{"formula": "initially clean monoclinic ZrO2(-111) with 0.8 O per nm² each replaced by 2 Br", "case": "simulation cell with a 1.33 nm² cross-section parallel to the surface", "xc": "r2SCAN+rVV10", "E_HOMO of the slab (vs. vacuum level) [eV]": -6.93, "slab EC relative to the vacuum level [eV]": -3.20}
{"formula": "Br-substituted, initially bare wurtzite ZnO(10-10) (1.5 O nm⁻² removed, 2 Br added per O removed)", "case": "simulation cell with a 1.34 nm² cross-section parallel to the surface", "xc": "r2SCAN+rVV10", "E_HOMO of the slab (vs. vacuum level) [eV]": -6.41, "slab EC relative to the vacuum level [eV]": -5.07}
{"formula": "initially bare Si(100), with buckled dimers (p(2×2)), after adsorbing 6.8 F per nm²", "case": "1.18 nm² cell", "xc": "HSE06//r2SCAN+rVV10", "remark": "r2SCAN+rVV10 missed its lab check on level shifts", "E_HOMO of the slab (vs. vacuum level) [eV]": -7.08, "slab EC relative to the vacuum level [eV]": -5.41}
{"formula": "MoS2 monolayer with an O adatom density of 8.6 nm⁻²", "case": "simulation cell with a 1.40 nm² cross-section parallel to the surface", "xc": "r2SCAN+rVV10", "remark": "a rebuilt layer, which a real surface needn't reach", "E_HOMO of the slab (vs. vacuum level) [eV]": -7.01, "slab EC relative to the vacuum level [eV]": -6.82}
{"formula": "OH-functionalized amorphous SiO2 at 4.1 OH/nm²", "case": "etch step (*O)2Si(OH)2 + H2O(g) → (*O)Si(OH)3 + *OH (H2O breaking the Si-O back bond; once the site has reacted with 1 H2O), surface Si with pre-reaction bonds to O of 1.62, 1.63, 1.63 and 1.64 Å, of which the 1.63 Å one breaks, lateral cell area 1.45 nm²", "xc": "r2SCAN+rVV10", "remark": "one patch of a glass that a learned potential made; one site of one small amorphous model; the surface is metastable, as it has a lower form", "E_HOMO (slab, before reaction, vs. vacuum) [eV]": -7.89, "slab LUMO energy vs. vacuum before the reaction step [eV]": -1.90, "change in the slab's outward dipole per simulation cell on going from the unreacted surface to the saddle point [e Å]": 0.52}
{"formula": "initially clean monoclinic HfO2(-111) with 3.1 O per nm² each replaced by 2 Cl", "case": "simulation cell with a 1.31 nm² cross-section parallel to the surface", "xc": "HSE06//r2SCAN+rVV10", "E_HOMO of the slab (vs. vacuum level) [eV]": -8.17, "slab EC relative to the vacuum level [eV]": -3.33}
{"formula": "a-Ta2O5 with an OH site density of 4.7 sites/nm²", "case": "full inhibitor layer of trimethoxy(propyl)silane (bound by Si(nPr)(OMe)3 + H* → SiC5H13O2* + CH4O), 1.27 nm² supercell, coverage of 1.6 molecules/nm²", "xc": "r2SCAN+rVV10", "remark": "one patch of a glass that a learned potential made; the slab has a lower form", "absolute energy of the slab's highest occupied level (vs. vacuum) [eV]": -6.67, "lowest unoccupied eigenvalue of the slab, aligned to the vacuum level [eV]": -2.96}
{"formula": "(110) surface of germanium with every outermost atom terminated by a single hydrogen atom", "case": "etch step (*Ge)(*GeH)GeF2 + F2(g) → (*Ge)GeF3 + *GeHF (F2 breaking the Ge-Ge chain bond; once the site has reacted with 1 HF), computational cell spanning 1.36 nm² in the surface plane", "xc": "r2SCAN+rVV10", "remark": "its k-points omit Γ, so the gap may be too wide", "E_HOMO (slab, before reaction, vs. vacuum) [eV]": -5.24, "slab LUMO energy vs. vacuum before the reaction step [eV]": -3.19}
{"formula": "Cl/Si0.5Ge0.5(100)-(2×1) at a coverage of one Cl on each dimer atom", "case": "etch step (*Ge)(*Si)GeCl2 + HCl(g) → (*Si)GeCl3 + *GeH (HCl breaking the Ge-Ge back bond; once the site has reacted with 1 HCl), at the Ge that starts bonded to Cl at 2.17, Cl at 2.18, Si at 2.41 and Ge at 2.45 Å, whose 2.45 Å bond breaks, 1.22 nm² cell", "xc": "r2SCAN+rVV10", "remark": "includes the strain of a crowded layer; its k-points omit Γ, so the gap may be too wide; one random arrangement of the alloy", "E_HOMO (slab, before reaction, vs. vacuum) [eV]": -6.32, "slab LUMO energy vs. vacuum before the reaction step [eV]": -4.79}
{"formula": "initially bare GaAs(110), after adsorbing 17.7 Cl per nm²", "case": "1.35 nm² cell", "xc": "HSE06//r2SCAN+rVV10", "remark": "a rebuilt layer, which a real surface needn't reach; r2SCAN+rVV10 missed its lab check on level shifts", "E_HOMO of the slab (vs. vacuum level) [eV]": -6.74, "slab EC relative to the vacuum level [eV]": -5.35}
{"formula": "(0001) surface of AlN with 3/4 of the first-layer aluminum atoms bonded to NH2 and 1/4 to NH3", "case": "etch step *Al + *NH2 + HF(g) + NH3(g) → *Al-F + NH3(g) + NH3(g) (HF turning NH2 into NH3, with NH3 as the proton's relay), computational cell spanning 1.00 nm² in the surface plane", "xc": "r2SCAN+rVV10", "remark": "one edge is a state of the slab's back; the polar slab has an unscreened field", "E_HOMO (slab, before reaction, vs. vacuum) [eV]": -5.24, "slab LUMO energy vs. vacuum before the reaction step [eV]": -2.39, "vacuum-aligned highest occupied level of the product slab, free of gaseous products [eV]": -5.42, "lowest unoccupied energy level of the slab relative to vacuum after the reaction step and removal of any gaseous product [eV]": -2.76}
{"formula": "α-AlF3(01-12) + 1 AlF3", "case": "simulation cell with a 1.92 nm² cross-section parallel to the surface", "xc": "r2SCAN+rVV10", "E_HOMO of the slab (vs. vacuum level) [eV]": -9.94, "slab EC relative to the vacuum level [eV]": -3.27}
{"formula": "bare anatase TiO2(101)", "case": "1.55 nm² cell", "xc": "HSE06-D3(BJ)//r2SCAN+rVV10", "E_HOMO of the slab (vs. vacuum level) [eV]": -8.55, "slab EC relative to the vacuum level [eV]": -4.58}
{"formula": "F-substituted bixbyite In2O3(111) (initially bare, 1.7 O nm⁻² replaced, 2 F for each)", "case": "simulation cell with a 1.78 nm² cross-section parallel to the surface", "xc": "HSE06//r2SCAN+rVV10", "E_HOMO of the slab (vs. vacuum level) [eV]": -7.65, "slab EC relative to the vacuum level [eV]": -5.25}
{"formula": "adsorbate-free β-Si3N4(10-10)", "case": "etch step Cl2(g) → Cl (on 1 N) + Cl (on 1 Si), with the surface's N-Si parted (Cl2 breaking its Cl-Cl bond), computational cell spanning 1.32 nm² in the surface plane", "xc": "r2SCAN+rVV10", "E_HOMO (slab, before reaction, vs. vacuum) [eV]": -5.13, "slab LUMO energy vs. vacuum before the reaction step [eV]": -3.27, "change in outward dipole moment per cell from the initial surface to the adsorbed products [e Å]": 0.05}
{"formula": "a-Al2O3 with an OH site density of 7.2 sites/nm²", "case": "inhibitor layer of butylsilane (bound by SiH3(nBu) + H* → SiC4H11* + H2), 1.11 nm² supercell, coverage of 0.9 molecules/nm²", "xc": "r2SCAN+rVV10", "remark": "one patch of a glass that a learned potential made; sensitive to the site; the slab has a lower form", "absolute energy of the slab's highest occupied level (vs. vacuum) [eV]": -6.58, "lowest unoccupied eigenvalue of the slab, aligned to the vacuum level [eV]": -2.02}
{"formula": "F-terminated 4H-SiC(0001) (one F per surface Si atom)", "case": "etch step (*C)3SiF + H(g) → (*C)2SiHF + *C• (H• breaking the Si-C back bond, from the Si side), computational cell spanning 0.98 nm² in the surface plane", "xc": "r2SCAN+rVV10", "remark": "on the hexagonally stacked one of this polytype's two terraces", "E_HOMO (slab, before reaction, vs. vacuum) [eV]": -8.52, "slab LUMO energy vs. vacuum before the reaction step [eV]": -5.75, "change in the slab's outward dipole per simulation cell on going from the unreacted surface to the saddle point [e Å]": 0.04}